Task: estimate the r2SCAN+rVV10 result for manganese disulfide [P63mc].
Answer: electron density-of-states effective mass 2.4 m0, electron effective density of states (Nc) at room temperature 9.3e+19 per cm³, energy distance to the next-lowest conduction band with the same spin orientation 0.00 eV, effective mass of a hole (m*h) 0.63 m0, hole DOS mass mdh 1.1 m0 and NV (300 K) 2.8e+19 per cm³

Q: What does r2SCAN+U give for Sr2ScCrO6 [C2/m]?
A: The electron density-of-states effective mass is 1.6 m0, the electron effective density of states (Nc) at room temperature is 4.9e+19 per cm³, the energy distance to the next-lowest conduction band with the same spin orientation is 0.01 eV, the energy separation to the opposite-spin conduction band minimum is 1.02 eV, the effective mass of a hole (m*h) is 2.6 m0 and the hole DOS mass mdh is 3.0 m0.

Task: estimate the DFT-r2SCAN result for EuSnSbO6 [P312].
Answer: electron density-of-states effective mass 7.6 m0, electron effective density of states (Nc) at room temperature 5.3e+20 per cm³, energy distance to the next-lowest conduction band with the same spin orientation 3.21 eV, energy separation to the opposite-spin conduction band minimum 3.11 eV, effective mass of a hole (m*h) 5.0 m0 and hole DOS mass mdh 5.5 m0

Task: estimate the r2SCAN+rVV10 result for Rb2U2HfSe6 [C2/m].
Answer: electron density-of-states effective mass 0.90 m0, electron effective density of states (Nc) at room temperature 2.1e+19 per cm³, energy distance to the next-lowest conduction band with the same spin orientation 0.06 eV, effective mass of a hole (m*h) 9.2 m0, hole DOS mass mdh 9.6 m0 and NV (300 K) 7.5e+20 per cm³

Q: What does r2SCAN+rVV10 give for CsPbBiCl6 [P312]?
A: The electron density-of-states effective mass is 0.92 m0, the electron effective density of states (Nc) at room temperature is 2.2e+19 per cm³, the energy offset of the second conduction band from the first is 0.57 eV, the effective mass of a hole (m*h) is 19 m0, the hole DOS mass mdh is 18 m0 and the NV (300 K) is 1.9e+21 per cm³.

Task: estimate the DFT-r2SCAN result for K14Ba2O9 [P-3].
Answer: electron density-of-states effective mass 0.46 m0, electron effective density of states (Nc) at room temperature 8e+18 per cm³, energy offset of the second conduction band from the first 1.02 eV, effective mass of a hole (m*h) 21 m0, hole DOS mass mdh 20 m0 and NV (300 K) 2.2e+21 per cm³

Q: What does r2SCAN+rVV10 give for C26H38Cl2N2O4Ru2 [P-1]?
A: The electron density-of-states effective mass is 6.6 m0, the electron effective density of states (Nc) at room temperature is 4.2e+20 per cm³, the energy offset of the second conduction band from the first is 0.04 eV, the effective mass of a hole (m*h) is 49 m0, the hole DOS mass mdh is 14 m0 and the NV (300 K) is 1.3e+21 per cm³.

Q: What does DFT-r2SCAN give for K2USnO6 [Fm-3m]?
A: The electron density-of-states effective mass is 47 m0, the electron effective density of states (Nc) at room temperature is 8e+21 per cm³, the energy offset of the second conduction band from the first is 0.67 eV, the effective mass of a hole (m*h) is 4.7 m0, the hole DOS mass mdh is 17 m0 and the NV (300 K) is 1.8e+21 per cm³.

Task: estimate the r2SCAN+rVV10 result for ReC2O2I2 [R-3].
Answer: electron density-of-states effective mass 3.9 m0, electron effective density of states (Nc) at room temperature 1.9e+20 per cm³, energy distance to the next-lowest conduction band with the same spin orientation 0.05 eV, effective mass of a hole (m*h) 4.9 m0, hole DOS mass mdh 4.3 m0 and NV (300 K) 2.2e+20 per cm³

Q: What does DFT-r2SCAN give for DyPtF7 [P21/c]?
A: The electron density-of-states effective mass is 8.5 m0, the electron effective density of states (Nc) at room temperature is 6.2e+20 per cm³, the energy offset of the second conduction band from the first is 0.00 eV, the effective mass of a hole (m*h) is 7.7 m0, the hole DOS mass mdh is 13 m0 and the NV (300 K) is 1.2e+21 per cm³.

Task: estimate the DFT-r2SCAN result for WSiO5 [C2/c].
Answer: electron density-of-states effective mass 2.6 m0, electron effective density of states (Nc) at room temperature 1.1e+20 per cm³, energy offset of the second conduction band from the first 0.24 eV, effective mass of a hole (m*h) 3.0 m0, hole DOS mass mdh 5.9 m0 and NV (300 K) 3.6e+20 per cm³

Q: What does r2SCAN+rVV10 give for YCuSnTe3 [Cmcm]?
A: The electron density-of-states effective mass is 1.1 m0, the electron effective density of states (Nc) at room temperature is 2.9e+19 per cm³, the energy offset of the second conduction band from the first is 0.30 eV, the effective mass of a hole (m*h) is 0.61 m0, the hole DOS mass mdh is 1.7 m0 and the NV (300 K) is 5.8e+19 per cm³.

Q: What does r2SCAN+rVV10 give for C8H12O5 [P-1]?
A: The electron density-of-states effective mass is 9.1 m0, the electron effective density of states (Nc) at room temperature is 6.8e+20 per cm³, the energy offset of the second conduction band from the first is 0.11 eV, the effective mass of a hole (m*h) is 11 m0, the hole DOS mass mdh is 11 m0 and the NV (300 K) is 9.4e+20 per cm³.

Task: estimate the r2SCAN+U result for MnAlW2O8 [P-1].
Answer: electron density-of-states effective mass 7.9 m0, electron effective density of states (Nc) at room temperature 5.6e+20 per cm³, energy distance to the next-lowest conduction band with the same spin orientation 0.09 eV, effective mass of a hole (m*h) 19 m0, hole DOS mass mdh 12 m0 and NV (300 K) 9.9e+20 per cm³

Q: What does DFT-r2SCAN give for Li2DyYS4 [P2/m]?
A: The electron density-of-states effective mass is 1.1 m0, the electron effective density of states (Nc) at room temperature is 2.9e+19 per cm³, the energy offset of the second conduction band from the first is 0.01 eV, the effective mass of a hole (m*h) is 0.96 m0, the hole DOS mass mdh is 2.7 m0 and the NV (300 K) is 1.1e+20 per cm³.

Q: What does r2SCAN+U+rVV10 give for KCu2CrCl8 [P-1]?
A: The electron density-of-states effective mass is 15 m0, the electron effective density of states (Nc) at room temperature is 1.5e+21 per cm³, the energy distance to the next-lowest conduction band with the same spin orientation is 0.02 eV, the effective mass of a hole (m*h) is 4.5 m0, the hole DOS mass mdh is 7.1 m0 and the NV (300 K) is 4.7e+20 per cm³.

Q: What does r2SCAN+U give for Fr2CoF5 [Pmmm]?
A: The electron density-of-states effective mass is 24 m0, the electron effective density of states (Nc) at room temperature is 3e+21 per cm³, the energy distance to the next-lowest conduction band with the same spin orientation is 0.07 eV, the hole DOS mass mdh is 17 m0, the NV (300 K) is 1.8e+21 per cm³ and the energy offset ΔE to the next same-spin valence band is 0.08 eV.

Q: What does r2SCAN+rVV10 give for C6H12N6O10Zn [P-1]?
A: The electron density-of-states effective mass is 17 m0, the electron effective density of states (Nc) at room temperature is 1.7e+21 per cm³, the energy offset of the second conduction band from the first is 0.08 eV, the effective mass of a hole (m*h) is 2.6 m0, the hole DOS mass mdh is 12 m0 and the NV (300 K) is 1e+21 per cm³.

Q: What does DFT-r2SCAN give for tricalcium magnesium disilicate [C2/c]?
A: The electron density-of-states effective mass is 0.50 m0, the electron effective density of states (Nc) at room temperature is 8.9e+18 per cm³, the energy offset of the second conduction band from the first is 0.57 eV, the effective mass of a hole (m*h) is 5.9 m0, the hole DOS mass mdh is 12 m0 and the NV (300 K) is 1e+21 per cm³.

Q: What does DFT-r2SCAN give for NaPtIO6 [P-31c]?
A: The electron density-of-states effective mass is 8.8 m0, the electron effective density of states (Nc) at room temperature is 6.6e+20 per cm³, the energy offset of the second conduction band from the first is 0.00 eV, the effective mass of a hole (m*h) is 5.1 m0, the hole DOS mass mdh is 14 m0 and the NV (300 K) is 1.3e+21 per cm³.

Task: estimate the r2SCAN+U result for CaMn3Sn4O12 [Im-3].
Answer: electron density-of-states effective mass 0.30 m0, electron effective density of states (Nc) at room temperature 4.1e+18 per cm³, energy distance to the next-lowest conduction band with the same spin orientation 2.71 eV, effective mass of a hole (m*h) 13 m0, hole DOS mass mdh 19 m0 and NV (300 K) 2.1e+21 per cm³

Task: estimate the DFT-r2SCAN result for KTl2InF6 [I4/m].
Answer: electron density-of-states effective mass 1.0 m0, electron effective density of states (Nc) at room temperature 2.7e+19 per cm³, energy offset of the second conduction band from the first 0.76 eV, effective mass of a hole (m*h) 2.7 m0, hole DOS mass mdh 4.6 m0 and NV (300 K) 2.5e+20 per cm³

Q: What does DFT-r2SCAN give for Li2PrIrH8 [P-3m1]?
A: The electron density-of-states effective mass is 1.3 m0, the electron effective density of states (Nc) at room temperature is 3.9e+19 per cm³, the energy offset of the second conduction band from the first is 1.29 eV, the effective mass of a hole (m*h) is 0.35 m0, the hole DOS mass mdh is 0.68 m0 and the NV (300 K) is 1.4e+19 per cm³.

Task: estimate the DFT-r2SCAN result for garnet-type Ca3In2Si3O12.
Answer: electron density-of-states effective mass 0.44 m0, electron effective density of states (Nc) at room temperature 7.3e+18 per cm³, energy offset of the second conduction band from the first 1.33 eV, effective mass of a hole (m*h) 14 m0, hole DOS mass mdh 24 m0 and NV (300 K) 3e+21 per cm³